Computed values

Within r2SCAN meta-GGA, MgCaF4 (001) (#15) (7.8 Å film) is found to have a VBM depth below vacuum of 7.86 eV. Within PBEsol+D3(BJ), ordered Ga0.75Al0.25P0.75Sb0.25 (11-20) (#160) (6.0 Å film) is found to have a VBM depth below vacuum of 5.07 eV.